Simulation summary

Calculations on Cd2GeP4 (001) (Pnma) with r²SCAN yield a surface formation energy of 0.45 J/m².
With r2SCAN+rVV10, we obtain for the (111) surface of Ag3AuTe2 (I4132) a surface formation energy of 0.55 J/m².
With PBEsol, we obtain for C2GaTi3 (10-11) (P63/mmc) a surface formation energy of 2.41 J/m².
With r²SCAN, we obtain for Hf3MgN4 (01-15) (R-3m) a surface formation energy of 1.82 J/m².